LDA predicts that ScSbSe2Te in R3m has a formation energy of -0.81 eV per atom.
LDA gives Co3Rh in P-6m2 a magnetic moment of 1.29 μB per atom.
LDA predicts that ReTiSe4 in #187 has a density of states within about 0.2 eV of the Fermi level of 0.751 states/eV per atom and a largest spin moment on one atom of 0.003 μB.
LDA gives NiFe4 in #69 a volume of 10.4 Å³ per atom.